Computed values

Task: estimate the rev-vdW-DF2 result for the band of the torsion of OH bonded to Mo (the lower in wavenumber of 2 such; one mode per cell) at the reacting site after the step O-MoCl3(OH)* + H2O → O-MoCl2(OH)2* + HCl (earlier: MoCl5 binds at O-H and loses Cl as HCl, then H2O replaces the grafted group's Cl with OH, releasing HCl) on alpha-cristobalite SiO<sub>2</sub> (101) surface carrying 4.9 × 10¹⁴ single silanols/cm² (slab model with a cell area of 1.6 nm²) (remark: such values missed their lab check in r2SCAN+rVV10; the product may have lower forms).
Answer: vibrational frequency in the harmonic approximation 466 cm^-1

Q: What does r2SCAN molecular dynamics give for the recoil ejection of HfF from the surface of hydroxylated monoclinic HfO2(001), with 7.6 bridging OH per nm², then modified (added HF: 0.9 per nm²) (HfF launched outward along the surface normal with 18.02 eV, all its atoms at one velocity, 6 Hf-O surface bonds, Hf 1.90 Å below the highest atom, 1.06 nm² cell at 0 K, single run, the outgoing fragment being the kicked atoms with any ligands still hanging on, minus any that broke away) (remark: may be off, as the trajectory didn't conserve energy well)?
A: The backward pull on the departing fragment at 115.82 fs is 0.63 eV/Å, the backward pull on the departing fragment at 140.09 fs is 0.75 eV/Å, the backward pull on the departing fragment at 163.88 fs is 0.95 eV/Å, the backward pull on the departing fragment at 188.2 fs is 0.93 eV/Å, the backward pull on the departing fragment at 215.06 fs is -0.02 eV/Å and the backward pull on the departing fragment at 243.98 fs is 1.54 eV/Å.